Calculated properties

* Bi3SbS4Te2 [Pm]: HSE06+D3(BJ) (remark: doubtful: the cell and its end members may not have kept one structure) mixing energy relative to Bi2S2Te and Sb2S2Te in the R-3m structure -1.965 meV per atom